Calculated properties

With SCAN, we obtain for BaPbSc4O8 (F-43m) a calculated VBM–CBM gap of 2.77 eV.